According to r2SCAN+rVV10, C$_{9}$H$_{11}$FN$_{6}$O$_{2}$ (space group P$\bar{1}$, #2) has an enthalpy of formation of -0.35 eV atom⁻¹. At the r2SCAN level, Ti$_{6}$Ba$_{2}$O$_{11}$N$_{2}$ (space group C2/m, #12) shows an enthalpy of formation of -3.09 eV atom⁻¹. According to r2SCAN, Ta$_{4}$NpO$_{12}$ (space group I4/mmm, #139) has an enthalpy of formation of -3.15 eV atom⁻¹. According to r2SCAN+rVV10, C$_{14}$H$_{15}$NO$_{5}$ (space group P$\bar{1}$, #2) has an enthalpy of formation of -0.32 eV atom⁻¹.